Calculated properties

Q: What does DFT-r2SCAN give for CaPt2Si in P6222?
A: The ε1 at 633 nm is 0.41 and the absorptive part ε2 of the complex permittivity for 633 nm light is 11.

Task: estimate the DFT-r2SCAN result for orthorhombic Sr₃Mg₃In₈ intermetallic in Immm, no. 71.
Answer: ε1 at 633 nm -4.5 and absorptive part ε2 of the complex permittivity for 633 nm light 30

Q: What does DFT-r2SCAN give for Ca3Rh2Ag in P4/mmm?
A: The ε1 at 633 nm is -10 and the absorptive part ε2 of the complex permittivity for 633 nm light is 11.

Task: estimate the DFT-r2SCAN result for orthorhombic PdPtAu₄ intermetallic in Amm2, no. 38.
Answer: ε1 at 633 nm -8.0 and absorptive part ε2 of the complex permittivity for 633 nm light 15